With r2SCAN + transition-state theory, we obtain for hydrogen interstitial defect in a-In-Ga-O, In/Ga = 1/5 (realization no. 1 of the 180-atom cell) (remark: a learned potential made the glass; not checked against measurements) a ratio of proton to deuteron diffusion coefficients at 100 °C of 1.7, a ratio of proton to deuteron diffusion coefficients at 200 °C of 1.6, a ratio of proton to deuteron diffusion coefficients at 300 °C of 1.5 and a ratio of proton to deuteron diffusion coefficients at 400 °C of 1.4.

Calculations on interstitial H in amorphous Ga2O3 (180-atom sample no. 1) with r2SCAN + transition-state theory (remark: a learned potential made the glass; not checked against measurements) yield a ratio of proton to deuteron diffusion coefficients at 100 °C of 1.1, a ratio of proton to deuteron diffusion coefficients at 200 °C of 1.1, a ratio of proton to deuteron diffusion coefficients at 300 °C of 1.1 and a ratio of proton to deuteron diffusion coefficients at 400 °C of 1.1.

With r2SCAN + transition-state theory, we obtain for interstitial H in amorphous Ga-Zn oxide (Ga:Zn = 1:1) (162-atom sample no. 2) (remark: a learned potential made the glass; not checked against measurements) a ratio of proton to deuteron diffusion coefficients at 100 °C of 2.6, a ratio of proton to deuteron diffusion coefficients at 200 °C of 1.8, a ratio of proton to deuteron diffusion coefficients at 300 °C of 1.5 and a ratio of proton to deuteron diffusion coefficients at 400 °C of 1.4.

Calculations on interstitial H in amorphous InGaZnO4 of low density (5.24 g/cm³) (168-atom sample no. 7) with r2SCAN + transition-state theory (remark: a learned potential made the glass; not checked against measurements) yield a ratio of proton to deuteron diffusion coefficients at 100 °C of 1.8, a ratio of proton to deuteron diffusion coefficients at 200 °C of 1.7, a ratio of proton to deuteron diffusion coefficients at 300 °C of 1.6 and a ratio of proton to deuteron diffusion coefficients at 400 °C of 1.6.

With r2SCAN + transition-state theory, we obtain for H interstitial in amorphous In-Ga-Zn-O (In:Ga:Zn = 5:1:6) (realization no. 6 of the 162-atom cell) (remark: a learned potential made the glass; not checked against measurements) a ratio of proton to deuteron diffusion coefficients at 100 °C of 2.1, a ratio of proton to deuteron diffusion coefficients at 200 °C of 1.7, a ratio of proton to deuteron diffusion coefficients at 300 °C of 1.6 and a ratio of proton to deuteron diffusion coefficients at 400 °C of 1.5.

With r2SCAN + transition-state theory, we obtain for hydrogen interstitial defect in a-In-Zn-O, In/Zn = 1/1 (realization no. 2 of the 162-atom cell) (remark: a learned potential made the glass; not checked against measurements) a ratio of proton to deuteron diffusion coefficients at 100 °C of 3.5, a ratio of proton to deuteron diffusion coefficients at 200 °C of 2.6, a ratio of proton to deuteron diffusion coefficients at 300 °C of 2.1 and a ratio of proton to deuteron diffusion coefficients at 400 °C of 1.9.

With r2SCAN + transition-state theory, we obtain for hydrogen interstitial defect in a-In-Zn-O, In/Zn = 1/2 (realization no. 4 of the 156-atom cell) (remark: a learned potential made the glass; not checked against measurements) a ratio of proton to deuteron diffusion coefficients at 100 °C of 2.2, a ratio of proton to deuteron diffusion coefficients at 200 °C of 1.6, a ratio of proton to deuteron diffusion coefficients at 300 °C of 1.4 and a ratio of proton to deuteron diffusion coefficients at 400 °C of 1.3.

Calculations on H interstitial in amorphous In-Ga-Zn-O (In:Ga:Zn = 4:2:3) (realization no. 2 of the 168-atom cell) with r2SCAN + transition-state theory (remark: a learned potential made the glass; not checked against measurements) yield a ratio of proton to deuteron diffusion coefficients at 100 °C of 1.7, a ratio of proton to deuteron diffusion coefficients at 200 °C of 1.7, a ratio of proton to deuteron diffusion coefficients at 300 °C of 1.7 and a ratio of proton to deuteron diffusion coefficients at 400 °C of 1.6.

With r2SCAN + transition-state theory, we obtain for H interstitial in amorphous In-Ga-Zn-O (In:Ga:Zn = 3:2:1) (realization no. 6 of the 174-atom cell) (remark: a learned potential made the glass; not checked against measurements) a ratio of proton to deuteron diffusion coefficients at 100 °C of 2.5, a ratio of proton to deuteron diffusion coefficients at 200 °C of 1.8, a ratio of proton to deuteron diffusion coefficients at 300 °C of 1.5 and a ratio of proton to deuteron diffusion coefficients at 400 °C of 1.3.

Calculations on H interstitial in amorphous In-Ga-Zn-O (In:Ga:Zn = 10:1:1) (realization no. 2 of the 177-atom cell) with r2SCAN + transition-state theory (remark: a learned potential made the glass; not checked against measurements) yield a ratio of proton to deuteron diffusion coefficients at 100 °C of 3.5, a ratio of proton to deuteron diffusion coefficients at 200 °C of 2.3, a ratio of proton to deuteron diffusion coefficients at 300 °C of 1.9 and a ratio of proton to deuteron diffusion coefficients at 400 °C of 1.7.

Calculations on hydrogen interstitial defect in a-In-Ga-O, In/Ga = 1/1 (realization no. 8 of the 180-atom cell) with r2SCAN + transition-state theory (remark: a learned potential made the glass; not checked against measurements) yield a ratio of proton to deuteron diffusion coefficients at 100 °C of 1.7, a ratio of proton to deuteron diffusion coefficients at 200 °C of 1.6, a ratio of proton to deuteron diffusion coefficients at 300 °C of 1.6 and a ratio of proton to deuteron diffusion coefficients at 400 °C of 1.6.

With r2SCAN + transition-state theory, we obtain for H interstitial in amorphous In-Ga-Zn-O (In:Ga:Zn = 2:2:1) (realization no. 6 of the 168-atom cell) (remark: a learned potential made the glass; not checked against measurements) a ratio of proton to deuteron diffusion coefficients at 100 °C of 1.4, a ratio of proton to deuteron diffusion coefficients at 200 °C of 1.6, a ratio of proton to deuteron diffusion coefficients at 300 °C of 1.6 and a ratio of proton to deuteron diffusion coefficients at 400 °C of 1.5.

Calculations on H interstitial in amorphous In-Ga-Zn-O (In:Ga:Zn = 2:1:3) (realization no. 1 of the 162-atom cell) with r2SCAN + transition-state theory (remark: a learned potential made the glass; not checked against measurements) yield a ratio of proton to deuteron diffusion coefficients at 100 °C of 4.1, a ratio of proton to deuteron diffusion coefficients at 200 °C of 2.5, a ratio of proton to deuteron diffusion coefficients at 300 °C of 2.0 and a ratio of proton to deuteron diffusion coefficients at 400 °C of 1.7.

Calculations on H interstitial in amorphous In-Ga-Zn-O (In:Ga:Zn = 1:3:2) (realization no. 2 of the 168-atom cell) with r2SCAN + transition-state theory (remark: a learned potential made the glass; not checked against measurements) yield a ratio of proton to deuteron diffusion coefficients at 100 °C of 1.7, a ratio of proton to deuteron diffusion coefficients at 200 °C of 1.6, a ratio of proton to deuteron diffusion coefficients at 300 °C of 1.6 and a ratio of proton to deuteron diffusion coefficients at 400 °C of 1.5.

With r2SCAN + transition-state theory, we obtain for H interstitial in amorphous In-Ga-Zn-O (In:Ga:Zn = 2:1:2) (realization no. 6 of the 161-atom cell) (remark: a learned potential made the glass; not checked against measurements) a ratio of proton to deuteron diffusion coefficients at 100 °C of 3.0, a ratio of proton to deuteron diffusion coefficients at 200 °C of 2.1, a ratio of proton to deuteron diffusion coefficients at 300 °C of 1.8 and a ratio of proton to deuteron diffusion coefficients at 400 °C of 1.6.

With r2SCAN + transition-state theory, we obtain for H interstitial in amorphous In-Ga-Zn-O (In:Ga:Zn = 1:2:1) (realization no. 6 of the 171-atom cell) (remark: a learned potential made the glass; not checked against measurements) a ratio of proton to deuteron diffusion coefficients at 100 °C of 3.1, a ratio of proton to deuteron diffusion coefficients at 200 °C of 2.4, a ratio of proton to deuteron diffusion coefficients at 300 °C of 2.0 and a ratio of proton to deuteron diffusion coefficients at 400 °C of 1.8.

With r2SCAN + transition-state theory, we obtain for interstitial H in amorphous Ga-Zn oxide (Ga:Zn = 5:1) (174-atom sample no. 7) (remark: a learned potential made the glass; not checked against measurements) a ratio of proton to deuteron diffusion coefficients at 100 °C of 2.1, a ratio of proton to deuteron diffusion coefficients at 200 °C of 1.8, a ratio of proton to deuteron diffusion coefficients at 300 °C of 1.7 and a ratio of proton to deuteron diffusion coefficients at 400 °C of 1.6.

With r2SCAN + transition-state theory, we obtain for H interstitial in amorphous In-Ga-Zn-O (In:Ga:Zn = 4:1:1) (realization no. 6 of the 174-atom cell) (remark: a learned potential made the glass; not checked against measurements) a ratio of proton to deuteron diffusion coefficients at 100 °C of 1.7, a ratio of proton to deuteron diffusion coefficients at 200 °C of 1.6, a ratio of proton to deuteron diffusion coefficients at 300 °C of 1.6 and a ratio of proton to deuteron diffusion coefficients at 400 °C of 1.5.

With r2SCAN + transition-state theory, we obtain for hydrogen interstitial defect in a-In-Zn-O, In/Zn = 1/3 (realization no. 7 of the 153-atom cell) (remark: a learned potential made the glass; not checked against measurements) a ratio of proton to deuteron diffusion coefficients at 100 °C of 1.6, a ratio of proton to deuteron diffusion coefficients at 200 °C of 1.4, a ratio of proton to deuteron diffusion coefficients at 300 °C of 1.3 and a ratio of proton to deuteron diffusion coefficients at 400 °C of 1.3.

Calculations on hydrogen interstitial defect in a-In-Ga-O, In/Ga = 2/1 (realization no. 1 of the 180-atom cell) with r2SCAN + transition-state theory (remark: a learned potential made the glass; not checked against measurements) yield a ratio of proton to deuteron diffusion coefficients at 100 °C of 3.1, a ratio of proton to deuteron diffusion coefficients at 200 °C of 2.3, a ratio of proton to deuteron diffusion coefficients at 300 °C of 2.0 and a ratio of proton to deuteron diffusion coefficients at 400 °C of 1.8.

With r2SCAN + transition-state theory, we obtain for hydrogen interstitial defect in a-In-Ga-O, In/Ga = 3/1 (realization no. 1 of the 180-atom cell) (remark: a learned potential made the glass; not checked against measurements) a ratio of proton to deuteron diffusion coefficients at 100 °C of 1.1, a ratio of proton to deuteron diffusion coefficients at 200 °C of 1.1, a ratio of proton to deuteron diffusion coefficients at 300 °C of 1.1 and a ratio of proton to deuteron diffusion coefficients at 400 °C of 1.2.

Calculations on H interstitial in amorphous In-Ga-Zn-O (In:Ga:Zn = 2:3:1) (realization no. 4 of the 174-atom cell) with r2SCAN + transition-state theory (remark: a learned potential made the glass; not checked against measurements) yield a ratio of proton to deuteron diffusion coefficients at 100 °C of 1.3, a ratio of proton to deuteron diffusion coefficients at 200 °C of 1.4, a ratio of proton to deuteron diffusion coefficients at 300 °C of 1.4 and a ratio of proton to deuteron diffusion coefficients at 400 °C of 1.4.

Calculations on interstitial H in amorphous In-Ga oxide (In:Ga = 1:2) (180-atom sample no. 3) with r2SCAN + transition-state theory (remark: a learned potential made the glass; not checked against measurements) yield a ratio of proton to deuteron diffusion coefficients at 100 °C of 1.3, a ratio of proton to deuteron diffusion coefficients at 200 °C of 1.3, a ratio of proton to deuteron diffusion coefficients at 300 °C of 1.4 and a ratio of proton to deuteron diffusion coefficients at 400 °C of 1.4.